First-principles data

Q: What does HSE06 on r²SCAN+rVV10 geometries give for Pca21-phase HfO2 with tin on 3.12% of its cation sites and charge-uncompensated vacancies on 3.12% of its O sites (zero stress, one Hf31SnO62 SQS supercell, coherent switching, oxygen moving across the cation planes, Pbcm pathway)?
A: The calculated band-gap energy (at the transition state) is 2.39 eV.

Task: estimate the PBE0-D3(BJ)//ωB97X-D3(BJ) result for the gas-phase dissociative ionization e⁻ + NEt → H2CN⁺ (rearranged) + CH3 + 2 e⁻ (parent molecule: ethylnitrene) (remark: not checked against measurements).
Answer: thermodynamic threshold (T = 0 K) 8.67 eV